{"compound": "strontium bismuth oxide Sr2Bi2O5", "space_group": "P21/c", "method": "HSE06", "calculated widest DOS gap near the Fermi level EF [eV]": 3.094, "calculated electronic gap between occupied and empty levels [eV]": 3.094}
{"compound": "potassium lithium zinc oxide KLiZnO2", "space_group": "C2/m", "system": "Fe_{Zn}, 1/6 substitution", "method": "r2SCAN", "calculated widest DOS gap near the Fermi level EF [eV]": 1.514, "calculated electronic gap between occupied and empty levels [eV]": 0.597}
{"compound": "Ge2ZrTiO6", "space_group": "R3m", "system": "Al_{Ge} (site 2 of 2), 1/6 substitution", "method": "PBEsol", "remark": "doubtful", "calculated widest DOS gap near the Fermi level EF [eV]": 1.074}
{"compound": "lanthanum indium oxide LaInO3", "space_group": "P63/mmc", "method": "GW (G₀W₀@r²SCAN)", "calculated widest DOS gap near the Fermi level EF [eV]": 3.534, "calculated electronic gap between occupied and empty levels [eV]": 3.534}